[r2SCAN] Ru2Al3 [I4/mmm], Fe migration by the vacancy mechanism, on Ru's site, paired with a vacancy of Ru: Bader charge on Fe in the most stable configuration = -1.13 e, m_Fe, lowest-energy state = 2.22 μB, ground-state relaxation volume = -1.8 Å³, minimum Fe-Al distance in the ground state = 2.56 Å, minimum Fe-Ru distance in the ground state = 2.72 Å